Si₂H₆* dissociation to 2 SiH₃* on Mo(110) pre-covered with 7.1 F atoms/nm², slab cell with a surface area of 1.12 nm² / harmonic transition-state theory on optB88-vdW//rev-vdW-DF2 (remark: the same calculation in rev-vdW-DF2 missed its lab check on clean surfaces' barriers; the layer rearranges into a higher form than its reference, and a lower one may exist; an adsorbate has partly split; an adsorbed state may be short-lived; it may split as it lands; no saddle, and the path may rise further) / log10(kf/s⁻¹) at 200 °C: 9.7 / log10(kf/s⁻¹) at 300 °C: 10.3 / log10(kf/s⁻¹) at 400 °C: 10.7
reaction Ru(CH2CHCH2)2(cod)* → Ru(CH2CHCH2)2* + cod* on Ru(0001) precovered with 7.5 NH per nm², 1.59 nm² cell, cod: 1,5-cyclooctadiene / harmonic transition-state theory on RPBE//rev-vdW-DF2 (remark: the layer has a lower arrangement that the search missed; may be too fast, as any rise to the separated fragments isn't counted; the reactant is unbound in this method, so this means little) / log10(kf/s⁻¹) at 200 °C: -4.4 / log10(kf/s⁻¹) at 300 °C: -0.7 / log10(kf/s⁻¹) at 400 °C: 1.8
Ir(Me-amd)(CO)₂* → Ir(CH₃NC(CH₃)NCH₂)(CO)₂* + H* on Ir(111) with 5.6 CO nm⁻² preadsorbed, 1.61 nm² cell, Me-amd: N,N'-dimethylacetamidinate / harmonic transition-state theory on RPBE//rev-vdW-DF2 (remark: may be too fast, as any rise to the separated fragments isn't counted; the reactant is unbound in this method, so this means little) / log10(kf/s⁻¹) at 200 °C: -1.9 / log10(kf/s⁻¹) at 300 °C: 0.4 / log10(kf/s⁻¹) at 400 °C: 2.0
surface reaction HCOOH_ads → COOH_ads + H_ads on Rh(211) with 2.8 × 10¹⁴ cm⁻² of preadsorbed CH₂CHCH₂, slab cell with a surface area of 1.07 nm² / harmonic transition-state theory on RPBE//rev-vdW-DF2 (remark: the layer rearranges into a higher form than its reference, and a lower one may exist; the reactant is unbound in this method, so this means little) / log10(kf/s⁻¹) at 200 °C: 8.7 / log10(kf/s⁻¹) at 300 °C: 9.4 / log10(kf/s⁻¹) at 400 °C: 9.8